PBEsol run on CuHg₂BS₄ (I-4, #82) finished: volume per atom = 18.8 A^3/atom
MACE-MPA-0 (machine-learned potential) run on Ge₇S₅SeTe (R3m, #160) finished: lowest zone-center optical phonon frequency (negative if imaginary) = 26.88 1/cm
PBEsol run on ordered MgS₀.₂Te₀.₈ (I-4m2, #119) finished: hole effective mass (harmonic mean over directions) = 0.457 mₑ, Voigt–Reuss–Hill shear modulus = 12.11 GPa, Young's modulus (Voigt–Reuss–Hill average) = 32.95 GPa, c11 = 60.89 GPa, c12 = 26.05 GPa
MACE-MPA-0+D3(BJ) (machine-learned potential) run on diphosphorus triselenide (P-3m1, #164) (remark: without LO-TO splitting) finished: highest phonon wavenumber at q = 0 (without LO–TO splitting) = 347 1/cm
r2SCAN run on Mg₂OS (Pmmn, #59), at 6 GPa finished: volume per atom = 13.1 A^3/atom
PBEsol+SOC run on FePt₃ (I4/mmm, #139) finished: computed Eg = 0.00 eV
v2-sregTM run on Ge₄SSeTe₂ (R-3m, #166) finished: effective mass of electrons = 0.10 mₑ
LDA run on HfTi₂NbN₄ (P3m1, #156) finished: N(E) within ~0.2 eV of EF = 0.434 states/eV per atom